First-principles data

- amorphous Nb2O5, reaction Nb-O + NH3 → Nb-NH2 + H-O of one molecule with one Nb-O bond, at one 3.39 Å bond picked for a low transition state, with the attacked Nb bonded to 5 O, and the leaving O to 2 Nb at angles of 113° and 134° to the bond: transition-state theory on r2SCAN+rVV10 (remark: not checked against measurements; a learned potential made the glass; other bonds change too; may be several orders of magnitude too high; the search is unsure in glasses with a metal; the attacked bond doesn't fully break; counted from a lower form of the glass; no tunnelling or back reaction) log10 of the rate per bond in s⁻¹ (in equilibrium with the gas at 1 bar, 25 °C) -2.0
- Na$_{2}$Si$_{2}$O$_{5}$ with an amorphous structure, reaction Na-O + H2 → Na-H + H-O of one molecule with one Na-O bond, at one 2.41 Å bond picked for a low transition state, with the attacked Na bonded to 4 O, and the leaving O to 1 Si and 4 Na at angles of 76°, 89°, 112° and 137° to the bond: transition-state theory on r2SCAN+rVV10 (remark: not checked against measurements; a learned potential made the glass; other bonds change too; the search is unsure in glasses with a metal; no tunnelling or back reaction) log10 of the rate per bond in s⁻¹ (in equilibrium with the gas at 1 bar, 400 °C) -4.4, log10 of the rate per bond in s⁻¹ (in equilibrium with the gas at 1 bar, 900 °C) 0.5